Compound; Case; Functional; Remark; Mean optical permittivity
t-phase Hf0.5Zr0.5O2 (P42/nmc) with 6.25% Zn (cation-site basis) and 3.12% compensating O vacancies (O-site basis); zero pressure, one Hf15Zr15Zn2O62 SQS; r²SCAN+rVV10; not checked against measurements; 4.84